Calculated properties

compound	symmetry	case	theory	remark	result
hexagonal BaCu2Al (10-10)	P63/mmc	3.7 Å film	HSE06	-	calculated Eg 0.0 eV
tetragonal InBi	P4/nmm	-	r2SCAN	doubtful: it relaxed to a cell whose proportions differ from the given one's by over 8%	density of states within about 0.4 eV of the Fermi energy 0.287 states/eV per atom
La2AsSb	P4/mmm	(110) surface, 18.9 Å film	r2SCAN	-	average nearest-neighbor distance ⟨dNN⟩ 3.125 Å; film thickness t from the outermost nuclear positions 16.34 Å; minimum atomic pair distance r_min 2.997 Å
Ag3In	I4/mmm	(100) surface, 6.2 Å film	HSE06	-	density of states within about 0.2 eV of the Fermi energy 0.249 states/eV per atom